First-principles data

amorphous Ga-Zn oxide (Ga:Zn = 1:5), 13 O atoms (those within 4 Å of the defect) at an O vacancy holding two H (charge 0; as two H on metals; the missing O was bonded to 1 Ga and 3 Zn; nearest metals Zn at 1.6 Å, Ga at 2.0 Å, Zn at 2.2 Å, Zn at 2.3 Å and Ga at 3.3 Å) by r²SCAN (remark: not checked against measurements; a learned potential made the glass) → average initial-state O 1s BE shift vs. the same atoms in the defect-free cell -0.09 eV